{"formula": "the reaction cyclo[C(CH2CH3)CH2CH2CH2CH2CH]* → cyclo[C(CH2CH3)CH2CH2CH2CHCH]* + H* on Ru(0001)", "xc": "harmonic transition-state theory on RPBE//rev-vdW-DF2", "remark": "the reactant is unbound in this method, so this means little", "log10 of the forward rate constant in s⁻¹ (200 °C)": 11.7, "log10 of the forward rate constant in s⁻¹ (300 °C)": 11.9, "log10 of the forward rate constant in s⁻¹ (400 °C)": 12.1}